PBEsol run on Co₃GeSi₂ (space group Cmmm), biaxially strained by -2% in the (010) plane (remark: doubtful) finished: strain energy = 6.233 meV atom⁻¹
PET-OMat-S+D3(BJ) (machine-learned potential) run on ZnPbSeTe (space group Pmm2) (remark: without LO-TO splitting) finished: ω_max(Γ) = 206 1/cm
PBE run on TiHfCN (space group P4/mmm) finished: lowest zone-center optical phonon frequency (negative if imaginary) = 214.0 1/cm
revPBE run on TiZrPb₂O₆ (space group P4mm) (remark: doubtful: it includes the strain energy of another functional's geometry) finished: ΔE_f = -2.23 eV/atom
rev-vdW-DF2 run on Pt₈Ni₅Fe₃ (space group Amm2) (remark: doubtful: it includes the strain energy of another functional's geometry) finished: ΔE_f = -0.13 eV/atom
GW (G0W0 from PBE) run on MgCsF₃ (space group Pm-3m) finished: computed band-gap energy = 10.22 eV
PBEsol run on AlGaSc₄As₆ (space group P3m1) finished: ΔE_f = -0.65 eV/atom
PBE run on PtRuGeSi (space group P2₁), biaxially strained by +1.5% in the (010) plane finished: a-axis length = 4.938 Å, lattice parameter b = 4.750 Å, lattice constant c = 4.965 Å, mass density = 11.32 g/cm3, mean NN distance = 2.528 Å, shortest center-to-vertex distance in the Ge coordination polyhedron = 2.561 Å